DFT results

BaCo2O4 (space group Pmmn); r2SCAN+U; average Bader charge of Ba 1.58 e; average Bader charge of Co 1.48 e; average Bader charge of O -1.13 e
ordered Ga0.5Al0.5Bi (space group I-42d); r2SCAN+rVV10; C11 68.4 GPa; C12 34.0 GPa; C13 34.0 GPa; C33 68.4 GPa; C44 33.1 GPa; C66 33.0 GPa
La8FeSn2 (space group C2/m); r2SCAN; g(E_F) 0.84 per eV per atom
Eu2In (space group Pnma); r2SCAN; real part ε_1 of the complex permittivity for 633 nm light -1.7; dielectric loss factor ε″ at 633 nm wavelength 14
Ba2La3S6 (space group C2/m); r2SCAN+rVV10; free-carrier plasma energy without interband screening 2.24 eV; minimum unscreened ħω_p over polarizations 2.14 eV; first (lowest) plasmon energy 1.05 eV; interband threshold energy E_ib 3.18 eV; transparency bandwidth above the plasmon resonance 2.13 eV; percentage of solar radiation absorbed by an opaque slab 80 %
Nb2V3Mo2 (space group R-3m); r2SCAN; number of electrons in occupied 4d states per Nb atom 4.3; Nb 4d-band center vs. E_F (occupied states) -2.08 eV; number of electrons in occupied 3d states per V atom 3.8; V 3d-band center vs. E_F (occupied states) -1.39 eV; number of electrons in occupied 4d states per Mo atom 5.4; Mo 4d-band center vs. E_F (occupied states) -2.07 eV
ScIrO4 (space group P2_1/c); r2SCAN; Néel temperature T_N 313 K; magnetic ordering temperature in the mean-field approximation 580 K; θ_CW 231 K; spin-wave bandwidth 327 meV; highest magnon speed 36 km/s; slowest spin-wave velocity v_sw 18 km/s
Nb3Ir4Ga (space group P4/mmm); r2SCAN; Fermi-level DOS including spin-orbit effects 0.63 per eV per atom
Rb4LiNp3O12 (space group I4/mmm); r2SCAN+U; energy above the convex hull 13 meV/atom; crystallographic density D_x 6.50 g/cc
K3CmBr6 (space group P2_1/c); r2SCAN+rVV10; nearest-neighbour distance d(Cm–Br) 2.85 Å; minimum potassium–bromine bond distance d_min 3.17 Å
LaMgAu4Sn2 (space group R-3m); r2SCAN; number of electrons in occupied 5d states per La atom 2.3; La 5d-band center vs. E_F (occupied states) -2.65 eV; number of electrons in occupied 4f states per La atom 0.2; La 4f-band center vs. E_F (occupied states) -2.13 eV; number of electrons in occupied 5d states per Au atom 9.7; Au 5d-band center vs. E_F (occupied states) -4.98 eV
CaAuZn2 (space group Cmcm); r2SCAN; resistivity × MFP, worst axis 30.8 ×10⁻¹⁶ Ω m²
Si clathrate VIII; r2SCAN; conduction-band density-of-states effective mass 3.0 m0; effective density of states for electrons at T = 300 K 1.3e+20 cm⁻³; energy distance from the lowest conduction band to the next 0.00 eV; effective mass of holes 0.56 m0; density of states effective mass of holes 3.0 m0; 300 K effective density of valence-band states N_V 1.3e+20 cm⁻³; vs measured: Si (phase not stated): hole mass 0.16 m_e (lowest hole mass)
Na2LaBiS4 (space group P2/m); r2SCAN+rVV10; b-axis electron effective mass 0.21 m0; effective mass m_n* for electrons 2° away from the c axis 0.61 m0; conduction-band effective mass 2° off the bc-plane normal 2.3 m0
ordered Sr0.1875Ca0.8125 (space group Amm2); r2SCAN; C11 19.6 GPa; C12 14.5 GPa; C13 14.5 GPa; C22 21.4 GPa; C23 13.4 GPa; C33 21.2 GPa
Sc6Ge2Te3Se (space group C2/m); HSE06; calculated electronic band gap 0.00 eV
AgAlSnS4 (space group I-4); r2SCAN; C11 50.8 GPa; C12 21.3 GPa; C13 32.3 GPa; C33 49.7 GPa; C44 24.9 GPa; C66 20.6 GPa
Ag3ClF4 (space group Cc); r2SCAN; principal component of the electric field gradient at the chlorine site -8.44 ×10²¹ V/m²; asymmetry parameter η of the Cl EFG tensor 0.55; Cl quadrupolar coupling constant C_Q (absolute value) 16.7 MHz; frequency of the uppermost Cl NQR line 8.75 MHz
BaSn4 (space group I4/mmm), 119Sn Mössbauer spectrum; r2SCAN; ⟨δ⟩ relative to CaSnO3 or SnO2 2.33 mm/s
LaRh2Ga3 (space group Cmcm); r2SCAN; unscreened plasma frequency 3.95 eV; rms electron group velocity at E_F 4.77 ×10⁵ m/s; electrical resistivity times electron MFP 15.9 ×10⁻¹⁶ Ω m²; minimum plasma frequency 3.62 eV; maximum plasma frequency 4.39 eV; best-axis ρλ 13.3 ×10⁻¹⁶ Ω m²
BaRh3 (space group R-3m); r2SCAN; free-carrier plasma energy without interband screening 3.00 eV; minimum unscreened ħω_p over polarizations 1.99 eV; first (lowest) plasmon energy 10.66 eV; Q_LSP (−ε′/ε″) at 633 nm 0.29; percentage of solar radiation absorbed by an opaque slab 35 %; luminous transmittance T_lum for a 10 nm thin film 21 %
TiFe2Ni (space group P4/mmm); r2SCAN; V/N 12.2 Å³/atom
Rb4Au3Cd (space group Pmm2); r2SCAN; unscreened plasma frequency 2.57 eV; rms electron group velocity at E_F 5.84 ×10⁵ m/s; electrical resistivity times electron MFP 45.6 ×10⁻¹⁶ Ω m²; minimum plasma frequency 1.06 eV; maximum plasma frequency 3.35 eV; best-axis ρλ 29.0 ×10⁻¹⁶ Ω m²
CaAl2 (space group P6_3/mmc); r2SCAN; free-carrier plasma energy without interband screening 2.53 eV; minimum unscreened ħω_p over polarizations 1.84 eV; first (lowest) plasmon energy 12.82 eV; Q_LSP (−ε′/ε″) at 633 nm 0.22; percentage of solar radiation absorbed by an opaque slab 42 %; luminous transmittance T_lum for a 10 nm thin film 17 %
PaHI2 (space group R3m); r2SCAN+rVV10; ΔH_f -0.96 eV/atom
Rb2MoS4 (space group Pnma); r2SCAN+rVV10; ΔH_f -1.14 eV/atom
Sr3Re2O9 (space group R-3m); r2SCAN; λ at the reflectance dip 650 nm; reflectivity at the dip wavelength 0.0 %
BiSbTe2 (space group P3m1); r2SCAN+rVV10; number of electrons in occupied 5p states per Sb atom 2.9; Sb 5p-band center vs. E_F (occupied states) -3.76 eV; number of electrons in occupied 5s states per Te atom 1.9; Te 5s-band center vs. E_F (occupied states) -11.61 eV; number of electrons in occupied 5p states per Te atom 4.3; Te 5p-band center vs. E_F (occupied states) -3.12 eV
ζ-CoZn13; r2SCAN; C11 175 GPa; C12 92.2 GPa; C13 66.3 GPa; C22 123 GPa; C23 79.0 GPa; C33 163 GPa
Yb2ZnSe4 (space group Fd-3m); r2SCAN+rVV10; abs(m_spin) on Yb (SOC) 0.56 Bohr magnetons
Y3WO7 (space group Cmcm); r2SCAN+U; minimum tungsten–oxygen bond distance d_min 1.96 Å; minimum yttrium–oxygen bond distance d_min 2.20 Å
CsSr2NpO5 (space group Immm); r2SCAN+U; energy above the convex hull 21 meV/atom; crystallographic density D_x 6.28 g/cc